MnAl5 [P6322], neutral Al vacancy (site 1 of 3), 36-atom cell
functional: DFT-r2SCAN
electronic density of states near the Fermi level (within about 0.4 eV): 0.429 states/eV per atom
spin polarization around the Fermi energy: -2.34 %
net magnetic moment of the simulation cell (spin only): 8.869 Bohr magnetons
largest on-site spin moment: 2.381 Bohr magnetons

hafnium zinc indium carbide (Hf4ZnInC2) [P-6m2], neutral Hf-on-Zn antisite defect, 32-atom simulation cell
functional: DFT-PBEsol
electronic density of states near the Fermi level (within about 0.4 eV): 0.385 states/eV per atom

hafnium ditelluride [P6_3mc]
functional: HSE06+D3(BJ)
remark: doubtful
electronic density of states near the Fermi level (within about 0.4 eV): 0.159 states/eV per atom

intermetallic TaW5Mo6 [Immm], neutral Mo-on-W antisite defect (site 2 of 3), 24-atom simulation cell
functional: DFT-HSE06
electronic density of states near the Fermi level (within about 0.4 eV): 0.375 states/eV per atom